{"formula": "LaAlN2", "sg": "P21/c", "xc": "r2SCAN+rVV10", "volume [Å³ per atom]": 15}
{"formula": "ThCr2Si2-type LaIr2Si2", "case": "interstitial hydrogen", "xc": "r²SCAN", "binding energy of one added H atom [eV]": -0.52, "volume that one added H atom takes up [Å³]": 2.3, "change of the cell's net moment with one H atom added [μB]": 0.00}
{"formula": "crystal of MoSe2 grown at anion share 0.65 and a temperature of 1100 °C, with niobium doping of 10^20 per cm³", "xc": "VASP (PBEsol with hybrid band edges)", "remark": "an upper limit", "log10 of the compensating charge per cm³": 12}
{"formula": "phosphorus-doped ZnTe containing 3 mol% MgTe, with a dopant concentration of 10^18.3 cm⁻³, after growth in 10^0 bar of hydrogen at 1000 °C and anion share 0.55 followed by annealing at 450 °C", "xc": "VASP (PBEsol with hybrid band edges)", "log10 of the holes per cm³": 18.08, "log10 of the compensating charge per cm³": 15.23, "log10 of the solubility per cm³": 19.07, "supersaturation [eV]": -0.400}
{"formula": "Pb dissolved in Rh at 750°C under −1.5 GPa", "xc": "Our DFT code (LDA)", "remark": "positive pressure is hydrostatic tension", "exchange barrier [eV]": 0.681, "solute's relaxation volume [Å³]": 7.61, "attempt frequency [THz]": 2.32, "log10 of the solute's D in cm²/s": -18.48}
{"formula": "ScFeP", "sg": "Pnma", "xc": "r²SCAN", "largest atomic moment [μB]": 2.44, "magnetisation [T]": 0.54, "size of the spin polarisation at Fermi level [%]": 69, "lead of parallel spins over the best other order [meV per magnetic atom]": 48}
{"formula": "Si in strained Al34Ga10B4N48 (ε = +1%)", "xc": "VASP (PBEsol, Makov-Payne)", "(+/−) depth [eV]": -0.142, "optical ionisation energy [eV]": 0.881}
{"formula": "copper thiocyanate", "sg": "P63mc", "xc": "r2SCAN+rVV10", "net moment [μB per atom]": 0.0}
{"formula": "Ac2OsSiAs", "sg": "P4/nmm", "case": "(001) surface", "xc": "r²SCAN", "work function [eV]": 2.2}
{"formula": "HfSnBr6", "sg": "R-3", "case": "neutral Br vacancy, Br-rich", "xc": "r2SCAN+rVV10", "defect formation energy [eV]": 3.1}
{"formula": "CN adsorbed on the Si-terminated 3C-SiC(111) surface at a strain of −0.5%", "xc": "Our DFT code (LDA)", "remark": "counted from the hydrogen-terminated face", "added surface stress [N/m]": -2.49}
{"formula": "palladium(IV) oxide", "sg": "Pnnm", "xc": "r²SCAN", "volume [Å³ per atom]": 10}
{"formula": "SrBeS2", "sg": "I-42d", "xc": "r²SCAN", "net moment [μB per atom]": 0.0}
{"formula": "TbRhPb", "sg": "P-62m", "xc": "r²SCAN", "volume [Å³ per atom]": 22}
{"formula": "RhBO3", "sg": "R-3c", "case": "(10-14) surface", "xc": "r2SCAN+rVV10", "semilocal ionisation energy [eV]": 6.61, "semilocal electron affinity [eV]": 4.99}
{"formula": "CsMo2As2", "sg": "I4/mmm", "case": "NSP calculation", "xc": "r2SCAN+rVV10", "energy of formation [eV per atom]": -0.4}